Simulation summary

K2RuF6 in P-3m1 by DFT-r2SCAN => N(E) within ~0.2 eV of EF 0.585 states/eV per atom, electron spin polarization in an energy window around EF -100 %, maximum spin magnetic moment on a single atom 1.319 Bohr magnetons
Zr6C in P-31m by DFT-HSE06 => N(E) within ~0.2 eV of EF 0.501 states/eV per atom, GH 64.70 GPa, E_Hill 161.6 GPa, C11 195.5 GPa, C12 62.75 GPa, C13 61.33 GPa